Calculated properties

Q: What does DFT (PBEsol) give for a (001)-oriented slab of CdIn2 (roughly 8 Å in thickness, a {111} face of the cubic parent, outermost indium substituted with gallium) (remark: doubtful: the k-mesh, or the interpolation on it, may be too coarse)?
A: The N(E) within ~0.2 eV of E_F is 0.727 states/eV per atom.

Q: What does optB86b-vdW give for an ultrathin sheet of 1T-TiSe2 (1 layer thick)?
A: The N(E) within ~0.2 eV of E_F is 0.308 states/eV per atom.

Task: estimate the AM05 result for ScNbC2 (space group No. 166).
Answer: N(E) within ~0.2 eV of E_F 0.162 states/eV per atom and avg. Fermi velocity v_F 5.350 10⁵ m/s

Q: What does DFT (PBE) give for the TaGeSi (0001) surface (space group No. 153) (13.3 Å thick film)?
A: The N(E) within ~0.2 eV of E_F is 0.625 states/eV per atom.

Task: estimate the DFT-LDA result for the CsCl-type RuAl (110) surface (8.5 Å thick film).
Answer: N(E) within ~0.2 eV of E_F 0.879 states/eV per atom

Task: estimate the r2SCAN meta-GGA result for the (100) surface of Mo2CoS4 (space group C2/m) (11.3 Å film).
Answer: N(E) within ~0.2 eV of E_F 0.518 states/eV per atom

Task: estimate the PW91 result for the TiNbGa2 (110) surface (space group No. 47) (9.1 Å thick film).
Answer: N(E) within ~0.2 eV of E_F 0.820 states/eV per atom

Q: What does DFT (PBEsol) give for Ti4HgPbC2 (space group P-6m2)?
A: The N(E) within ~0.2 eV of E_F is 0.407 states/eV per atom, the G_Hill is 89.13 GPa, the Young's modulus E in the Hill approximation is 220.7 GPa, the elastic modulus C11 is 290.7 GPa, the elastic modulus C12 is 86.88 GPa and the elastic modulus C13 is 64.63 GPa.